[GGA-PBEsol] wurtzite AlN co-doped with Mg (12.5% of cation sites) and Ge (12.5% of cation sites), stress-free, one quasi-random Al36Mg6Ge6N48 cell: ε⊥(0) relative to c at fixed strain = 8.72, ε∥(0) for E ∥ c at fixed strain = 10.16
[GGA-PBEsol] wurtzite GaN co-doped with Mg (8.33% of cation sites) and Hf (8.33% of cation sites), (0001) film at +2% biaxial strain, one quasi-random Ga40Mg4Hf4N48 cell (remark: not checked against measurements): ε⊥(0) relative to c at fixed strain = 11.12, ε∥(0) for E ∥ c at fixed strain = 13.43
[LDA] wurtzite GaN co-doped with Be (4.17% of cation sites) and Sn (4.17% of cation sites), stress-free, one quasi-random Ga44Be2Sn2N48 cell (remark: not checked against measurements): ε⊥(0) relative to c at fixed strain = 9.96, ε∥(0) for E ∥ c at fixed strain = 11.00
[r2SCAN+rVV10] wurtzite ZnO co-doped with Li (8.33% of cation sites) and In (8.33% of cation sites), stress-free, one quasi-random Zn40Li4In4O48 cell (remark: not checked against measurements): ε⊥(0) relative to c at fixed strain = 9.17, ε∥(0) for E ∥ c at fixed strain = 10.95
[GGA-PBEsol] wurtzite GaN co-doped with Zn (4.17% of cation sites) and Ti (4.17% of cation sites), stress-free, one quasi-random Ga44Zn2Ti2N48 cell (remark: not checked against measurements): ε⊥(0) relative to c at fixed strain = 10.56, ε∥(0) for E ∥ c at fixed strain = 11.88
[r²SCAN] wurtzite GaN with Sc on 16.7% of the cation sites, (0001) film at +1% biaxial strain, one quasi-random Ga40Sc8N48 cell (remark: not checked against measurements): ε⊥(0) relative to c at fixed strain = 10.45, ε∥(0) for E ∥ c at fixed strain = 12.14
[r2SCAN+rVV10] wurtzite GaN with Li on 12.5% of the cation sites and Ta on 12.5% of the cation sites, stress-free, one quasi-random Ga36Li6Ta6N48 cell (remark: not checked against measurements): ε⊥(0) relative to c at fixed strain = 11.60, ε∥(0) for E ∥ c at fixed strain = 22.87
[r2SCAN+rVV10] wurtzite-type GaN with scandium substituted on 33.3% of the cation sites, (0001) film at +3% biaxial strain, one quasi-random Ga32Sc16N48 cell (remark: not checked against measurements): ε⊥(0) relative to c at fixed strain = 11.44, ε∥(0) for E ∥ c at fixed strain = 15.91
[LDA] cation-deficient wurtzite Al0.67Sc0.33N with 4.17% of cation sites vacant to compensate Hf on 12.5% of cation sites, stress-free, one quasi-random Al24Sc16Hf6N48 cell: ε⊥(0) relative to c at fixed strain = 10.70, ε∥(0) for E ∥ c at fixed strain = 22.88
[LDA] wurtzite-type GaN with gadolinium substituted on 8.33% of the cation sites, (0001) film at 0% biaxial strain, one quasi-random Ga44Gd4N48 cell (remark: not checked against measurements): ε⊥(0) relative to c at fixed strain = 10.41, ε∥(0) for E ∥ c at fixed strain = 11.83
[HSE] wurtzite GaN co-doped with Li (2.08% of cation sites) and Ti (4.17% of cation sites), stress-free, one quasi-random Ga45Ti2LiN48 cell (remark: not checked against measurements): ε⊥(0) relative to c at fixed strain = 9.67, ε∥(0) for E ∥ c at fixed strain = 10.92
[LDA] wurtzite-type AlN with dysprosium substituted on 16.7% of the cation sites, stress-free, one quasi-random Al40Dy8N48 cell: ε⊥(0) relative to c at fixed strain = 9.45, ε∥(0) for E ∥ c at fixed strain = 11.65
[r²SCAN] wurtzite-type GaN with ytterbium substituted on 33.3% of the cation sites, stress-free, one quasi-random Ga32Yb16N48 cell (remark: not checked against measurements): ε⊥(0) relative to c at fixed strain = 10.69, ε∥(0) for E ∥ c at fixed strain = 13.46
[GGA-PBEsol] wurtzite-type Al0.67Sc0.33N containing O at 6.25% of anion sites and charge-balancing cation vacancies at 2.08% of cation sites, stress-free, one quasi-random Al31Sc16N45O3 cell: ε⊥(0) relative to c at fixed strain = 9.78, ε∥(0) for E ∥ c at fixed strain = 13.59
[r²SCAN] wurtzite Al0.75Sc0.25N co-doped with Mg (2.08% of cation sites) and Si (2.08% of cation sites), stress-free, one quasi-random Al34Sc12SiMgN48 cell: ε⊥(0) relative to c at fixed strain = 9.11, ε∥(0) for E ∥ c at fixed strain = 11.94
[LDA] wurtzite AlN with Mg on 16.7% of the cation sites and Hf on 16.7% of the cation sites, (0001) film at -3% biaxial strain, one quasi-random Al32Mg8Hf8N48 cell (remark: not checked against measurements): ε⊥(0) relative to c at fixed strain = 9.16, ε∥(0) for E ∥ c at fixed strain = 11.18
[r2SCAN+rVV10] wurtzite AlN co-doped with Ca (8.33% of cation sites) and Hf (8.33% of cation sites), (0001) film at -1% biaxial strain, one quasi-random Al40Ca4Hf4N48 cell (remark: not checked against measurements): ε⊥(0) relative to c at fixed strain = 8.59, ε∥(0) for E ∥ c at fixed strain = 10.67
[GGA-PBEsol] wurtzite-type AlN with scandium substituted on 33.3% of the cation sites, (0001) film at -2% biaxial strain, one quasi-random Al32Sc16N48 cell (remark: not checked against measurements): ε⊥(0) relative to c at fixed strain = 9.80, ε∥(0) for E ∥ c at fixed strain = 12.40
[r2SCAN+rVV10] cation-deficient wurtzite AlN with 6.25% of cation sites vacant to compensate Zr on 18.8% of cation sites, stress-free, one quasi-random Al36Zr9N48 cell: ε⊥(0) relative to c at fixed strain = 9.62, ε∥(0) for E ∥ c at fixed strain = 15.90
[HSE] wurtzite-type AlN with iron substituted on 4.17% of the cation sites, stress-free, one quasi-random Al46Fe2N48 cell: ε⊥(0) relative to c at fixed strain = 7.93, ε∥(0) for E ∥ c at fixed strain = 9.39
[r2SCAN+rVV10] wurtzite-type Al0.67Sc0.33N with yttrium substituted on 8.33% of the cation sites, stress-free, one quasi-random Al28Sc16Y4N48 cell: ε⊥(0) relative to c at fixed strain = 10.09, ε∥(0) for E ∥ c at fixed strain = 13.94